DFT results

[r2SCAN] BaIn2Ge2 [Pnma]: formation enthalpy = -0.44 eV atom⁻¹
[r2SCAN+rVV10] triclinic (NH4)2Mo4O13 [No. 2]: formation enthalpy = -1.51 eV atom⁻¹
[r2SCAN+rVV10] Ga2SiTe [I-42d]: formation enthalpy = -0.18 eV atom⁻¹
[r2SCAN] triclinic Ni13Pd2 [No. 2]: formation enthalpy = 0.10 eV atom⁻¹